Computed values

compound & symmetry & case & method & remark & computed E_gap [eV] & expt. \\
\hline
SnSe & P3m1 & in the SnS lattice & optB88-vdW & doubtful: it relaxed to a cell whose proportions differ from the given one's by over 8% & 0.00 & unstrained SnSe (phase not stated): band gap 0.9 eV (indirect, bulk) \\